First-principles data

Formula & Symmetry & Method & Remark & E − E(P42/mmc) [meV atom⁻¹] \\
\hline
palladium oxide & F-43m & PBEsol & doubtful: a missing or small moment may come from starting with too little spin, or none & 678.6 \\
copper(II) sulfide & Fm-3m & PET-OMat-S (machine-learned potential) & - & 49.82 \\